When Co replacing Zr (Co_Zr) in PZT 50/50 (R3m, rhombohedral) is calculated with DFT-r2SCAN (remark: this charge state isn't settled), the local magnetic moment on the Co atom in charge state +1, within its PAW sphere is 1.20 μB, the local magnetic moment on the Co atom in charge state 0, within its PAW sphere is 0.82 μB, the local magnetic moment on the Co atom in charge state -2, within its PAW sphere is 2.63 μB and the local magnetic moment on the Co atom in charge state -3, within its PAW sphere is 2.13 μB.